DFT results

Ca4 Cs1 K2 P4 Rb1 (space group I4mm, tetragonal) by SCAN0 -> theoretical band gap 3.09 eV
O9 Sr3 Ti2 Zr1 (space group P-3m1, trigonal) by r2SCAN -> theoretical band gap 2.68 eV
NiAu2CuSn4 (space group C2/m) by HSE06 -> theoretical band gap 0.00 eV
Ba3In2As2P2 (space group Cm), +1.5% biaxial strain in the (001) plane, other dimensions held by HSE06 -> theoretical band gap 0.81 eV
O8 Sc1 Te2 Tl1 (space group P-3m1, trigonal) by PBEsol -> theoretical band gap 2.32 eV
K2CoF6 (space group Fm-3m) by HSE06 -> theoretical band gap 2.34 eV
Al5 Hf1 Ni2 (space group I4/mmm, tetragonal), -1.5% isotropic strain within the (001) plane by HSE06 -> theoretical band gap 0.00 eV
Pt2 Se6 Zr1 (space group C2/m, monoclinic), biaxially strained by +2.4% in the (001) plane, cell otherwise fixed by TM -> theoretical band gap 0.61 eV
C8H4N2S2 (space group P21/c, monoclinic), pressurized to 6 GPa by vdW-DF-cx -> theoretical band gap 2.49 eV
HfO3 (space group Cmcm) by LDA -> theoretical band gap 2.74 eV
D019 WCo3 (space group P63/mmc), +2.4% biaxial strain in the (0001) plane, other dimensions held by HSEsol -> theoretical band gap 0.00 eV
MgLa2TiO6 (space group R-3) by evGW0@PBEsol -> theoretical band gap 6.10 eV
Cd1 N2 Ti1 (space group Pna21, orthorhombic), using the ZnTiN2 cell parameters by PBEsol -> theoretical band gap 2.51 eV
C3H2F6O4S2 (space group P21, monoclinic), pressurized to 1 GPa by sX-LDA -> theoretical band gap 7.04 eV
Ca1 Ga2 Ge1 O6 (space group R-3, rhombohedral) by SCAN -> theoretical band gap 4.20 eV
Mo1 Nb1 S6 Ti1 (space group P3m1, trigonal), +2% isotropic strain within the (0001) plane by optB86b-vdW -> theoretical band gap 0.00 eV